Computed values

1. amorphous Al2O3 with 7.2 OH/nm², reaction Mo(C6H6)2 → Mo(C6H6)* + C6H6 at a full inhibitor layer of bis(dimethylamino)dimethylsilane (bound by SiMe2(NMe2)2 + H* → SiC4H12N* + C2H7N; 1.8 per nm²), less one molecule per cell,, 1.11 nm² supercell, gas pressure 10 Pa: transition-state theory on r²SCAN+rVV10 (remark: not checked against measurements; from a constrained structure, not a true saddle; one patch of a glass that a learned potential made; the slab has a lower form; the true top may be higher; with estimated vibrations) Arrhenius Ea of the reaction from the adsorbed state at 250 °C 0.98 eV, log10 of the prefactor of the reaction from the adsorbed state in s⁻¹ at 250 °C 13.5, log10 of the first-order rate constant for reaction of the adsorbed species, in s⁻¹, at 250 °C 4.1
2. amorphous SiO2 with 4.1 OH/nm², reaction O-H* + MoCl5 → O-MoCl4* + HCl at a full inhibitor layer of (tert-butyl)(dimethylamino)dimethylsilane (bound by SiMe2(tBu)(NMe2) + H* → SiC6H15* + C2H7N; 2.1 per nm²), 1.45 nm² supercell, gas pressure 10 Pa: transition-state theory on optB88-vdW//r²SCAN+rVV10 (remark: not checked against measurements; one patch of a glass that a learned potential made; the slab has a lower form; with estimated vibrations) Arrhenius Ea of the reaction from the adsorbed state at 400 °C 1.41 eV, log10 of the first-order rate constant for reaction of the adsorbed species, in s⁻¹, at 400 °C 0.8, log10 of the reverse rate constant in s⁻¹ at 400 °C 8.0, log10 of the reactive sticking probability at 400 °C -9.7
3. clean Cu(111), reaction MoO2Cl2 → MoO2Cl* + Cl* at a full inhibitor layer of ethanol (bound by EtOH → C2H5O* + ½ H2; 4.7 per nm²), less one molecule per cell,, 1.48 nm² supercell, gas pressure 10 Pa: transition-state theory on rev-vdW-DF2//r²SCAN+rVV10 (remark: not checked against measurements; the inhibitors move aside, over an unknown barrier; with estimated vibrations) Arrhenius Ea of the reaction from the adsorbed state at 400 °C 0.22 eV, log10 of the first-order rate constant for reaction of the adsorbed species, in s⁻¹, at 400 °C 11.6, log10 of the reverse rate constant in s⁻¹ at 400 °C 11.2, log₁₀ of the forward reaction rate per surface site (s⁻¹) at 400 °C, back reaction ignored 4.2
4. amorphous Ta2O5 with 4.7 OH/nm², reaction O-H* + HfCl4 → O-HfCl3* + HCl at a full inhibitor layer of aniline (bound by aniline + OH* → C6H6N* + H2O; 3.9 per nm²), less one molecule per cell,, 1.27 nm² supercell, gas pressure 10 Pa: transition-state theory on HSE06-D3(BJ)//r²SCAN+rVV10 (remark: not checked against measurements; one patch of a glass that a learned potential made; the slab has a lower form; with estimated vibrations) Arrhenius Ea of the reaction from the adsorbed state at 250 °C 0.93 eV, log10 of the first-order rate constant for reaction of the adsorbed species, in s⁻¹, at 250 °C 4.2, log10 of the reverse rate constant in s⁻¹ at 250 °C 8.1, log10 of the reactive sticking probability at 250 °C -1.5